Simulation summary

tetragonal CsNi30Be16As2 (cesium nickel beryllium arsenide) (space group P4/mmm)
functional: r2SCAN
cell volume per atom: 10 Å3/atom

orthorhombic GeTa4Te4 (space group Ibam), (150) surface
functional: r2SCAN+rVV10
E_surf: 0.2 J m-2

tetragonal Mg9Ni4Cu5Sb9 (magnesium nickel copper antimonide) (space group I-4m2)
functional: HSE06
theoretical energy band gap: 0.0 eV

cubic HfNi12Zn3 intermetallic (space group Im-3m)
functional: r2SCAN
theoretical energy band gap: 0.0 eV

Ca3CdTa4O14 (space group R-3m)
functional: HSE06
theoretical energy band gap: 4.3 eV

monoclinic Ta2FeOsAl2 intermetallic (space group P2_1/m)
functional: r2SCAN
formation energy: -0.4 eV/atom

PbGe12Si11O46(O2) (space group P1)
functional: r2SCAN
cell volume per atom: 13 Å3/atom

Na3Sc2V3O12 (space group Ia-3d)
functional: r2SCAN+U
ρ_calc: 3.36 g/cm³
ΔE vs. competing phases: -47 meV atom⁻¹

triclinic Ir5Si4 (iridium silicide) (space group P-1), (001) surface
functional: r2SCAN
E_surf: 1.7 J m-2

triclinic LiCr4Rh(CO)20(C2HNF2)3(CN)F2 (space group P1)
functional: r2SCAN+rVV10
remark: the magnetic order is undecided
magnetization M: 0.0 μB per atom

cubic ZrNi4Cd intermetallic (space group F-43m), (331) surface, non-spin-polarized
functional: r2SCAN
E_surf: 2.2 J m-2

ReOs (space group Pmma)
functional: r2SCAN
magnetization M: 0.0 μB per atom

orthorhombic Ni4GeB (space group Pnma)
functional: r2SCAN
formation energy: -0.3 eV/atom

O3-NaTiO2
functional: LDA
magnetization M: 0.0 μB per atom

Zr3Cd2B4 (space group P-3m1)
functional: r2SCAN+rVV10
modulus of rigidity: 75 GPa
modulus of elasticity: 191 GPa

cubic HfPt7 intermetallic (space group Fm-3m)
functional: r2SCAN
ρ_calc: 20.39 g/cm³
ΔE vs. competing phases: 81 meV atom⁻¹
cohesive energy per atom: 6.30 eV/atom
D(EF): 1.09 per eV per atom

ErMgPd (space group P-62m), (21-30) surface
functional: r2SCAN
E_surf: 1.1 J m-2

monoclinic Ni4AlCrTi9O25 (space group P2_1)
functional: r2SCAN+U
bulk modulus K: 184 GPa

orthorhombic SrMnO3 (strontium manganese oxide) (space group Pnma)
functional: r2SCAN+rVV10
largest atomic magnetic moment: 2.38 μ_B
spontaneous magnetization: 0.00 T
ferromagnetic stabilization energy relative to the lowest competing magnetic order: -150 meV per magnetic atom
lab value: SrMnO3 (cubic, Pm-3m): ordered moment = 2.6 μB (for Mn, 77 K)

Zr4N (space group Cmce), (010) surface
functional: the study of adsorption in HSE06 (starting from r2SCAN's structures)
HSE06-calculated hydrogen adsorption energy ΔE_H: -1.14 eV
HSE06-calculated nitrogen adsorption energy ΔE_N: -2.31 eV
difference in adsorption energies (H minus N) at the HSE06 level: 1.18 eV

orthorhombic CoNi2B (cobalt nickel boride) (space group Pnma)
functional: r2SCAN
cell volume per atom: 9 Å3/atom

cubic TaPtAl intermetallic (space group F-43m)
functional: r2SCAN
cell volume per atom: 18 Å3/atom

Fe4AlSi3 (space group R3)
functional: r2SCAN
modulus of rigidity: 117 GPa
modulus of elasticity: 288 GPa

monoclinic SrLu2Hf4S12 (strontium lutetium hafnium sulfide) (space group C2/m)
functional: r2SCAN+rVV10
formation energy: -2.0 eV/atom